Computed values

| formula | case | theory | remark | result |
|---|---|---|---|---|
| gaseous HfCl3(hmds) | hmds: bis(trimethylsilyl)amido | PBE0-D3(BJ) | - | shortest Hf-Cl distance (centre to ligand) 2.322 Å; longest Hf-Cl distance (centre to ligand) 2.335 Å; Hf-N distance (centre to ligand) 1.987 Å; intrinsic atomic orbital charge on the central Hf 1.27 e; Bader charge on the central Hf 2.44 e |
| short-circuited capacitor of tetragonal P4mm BaTiO3(001) with TiC(001) electrodes | 16 cation planes thick, ending in TiO2 below and BaO above, rock-salt TiC strained to fit the film, abrupt single-domain model, polarized away from the top interface, at the interface that the polarization points away from | r²SCAN+rVV10 | not checked against measurements; the electrode is strained by up to 8.2% | distance from the film's outermost cations to the electrode's first plane 2.74 Å; buckling of the electrode's first plane 1.05 Å; Bader charge of the nearer half of the electrode 1.97 e/nm²; mean Bader charge of the film's outermost O -1.34 e; greatest height of the film's O beyond its outermost cations 0.29 Å |